Simulation summary

1. orthorhombic HfPt3Pd4 in Immm: PBEsol D(E) averaged from about 0.2 eV below to about 0.2 eV above E_F 0.887 states/eV per atom
2. Sc2Ag2HfZrS8 in C2/m: HSE06 mixing enthalpy with respect to Imma ScAgZrS4 and Imma ScAgHfS4 0.043 meV/atom
3. tetragonal ScRh4 in I4/m, (110) surface, thickness t = 12.9 Å: SCAN+rVV10 E_vac − E_F 4.80 eV
4. hexagonal Pt3In2 in P63/mmc, Pb_In center (site 2 of 3), 1 in every 16 substituted: MVS D(E) averaged from about 0.4 eV below to about 0.4 eV above E_F 0.232 states/eV per atom
5. trigonal MgCd3Zn2S6 in P31m, (10-10) surface, thickness t = 6.0 Å: HSE06 ionization energy 6.89 eV
6. orthorhombic Mg8PdAu2 in Immm, (001) surface, thickness t = 6.2 Å: HSEsol theoretical VBM–CBM gap 0.00 eV
7. TiMo2Al2, (100) thin film, thickness ≈ 10 Å, indices referred to the ordered cell, Co substituted for the outermost Al: r2SCAN D(E) averaged from about 0.2 eV below to about 0.2 eV above E_F 0.796 states/eV per atom, spin polarization near E_F -8.68 %, maximum local spin moment 1.834 μB
8. tetragonal HfTe in P4/nmm, Mo_Hf center, 1 in every 16 substituted: r2SCAN+D3(BJ) length of lattice vector a 3.690 angstrom, lattice parameter c 7.346 angstrom, average distance from the impurity site to the 9 nearest atoms 2.960 angstrom, relative variation of the volume per atom 1.469 %